LAK with a full core hole on r2SCAN geometries predicts that an O atom (of a hydroxyl; neighbours Zn at 1.98 Å (which has 4 O), In at 2.28 Å (5 O); H at 0.987 Å; 0.99 Å from the defect) at interstitial H (charge +1; as a hydroxyl; nearest metals Zn at 2.3 Å, In at 2.7 Å, Zn at 2.7 Å, Zn at 2.8 Å and In at 2.8 Å) in amorphous indium zinc oxide with an atomic In:Zn ratio of 1:3 (smeared by 1 eV, energy axis anchored to the peak position measured for ZnO) (remark: not checked against measurements; a learned potential made the glass) has a maximum cross-section σ_max of the 1st of 2 O K-edge absorption peaks of 0.69 Mb and an oxygen K-edge photoabsorption cross section at peak 2 of 2 of 1.48 Mb.